First-principles data

- indium orthotantalate in #109: r²SCAN upper bound on the polarization switching barrier 243 meV per atom, upper bound on the polar well depth 184 meV per atom, ideal polarisation reversal field (upper limit) 70.4 MV/cm, total-energy difference E(nonpolar reference) − E(polar) 184 meV per atom
- MoB₂O₆ in #5: r²SCAN upper bound on the polarization switching barrier 290 meV per atom, upper bound on the polar well depth 254 meV per atom, ideal polarisation reversal field (upper limit) 178 MV/cm, total-energy difference E(nonpolar reference) − E(polar) 254 meV per atom